Simulation summary

[r2SCAN] La₂NbVO₆ (No. 14): shear modulus = 65 GPa, Young's modulus = 173 GPa
[r2SCAN] Ag₂MgGeS₄ (No. 82): shear modulus = 16 GPa, Young's modulus = 45 GPa